Calculated properties

## Cu5Nb3Ti2 in P4/mmm
PET-OMat-S (machine-learned potential) results
lowest Γ-point phonon frequency excluding acoustic modes (imaginary reported as negative): 52.13 cm-1

## GdSH in P4/nmm, at 2 GPa
GGA-PBEsol results
highest spin moment of any atom: 6.784 μ_B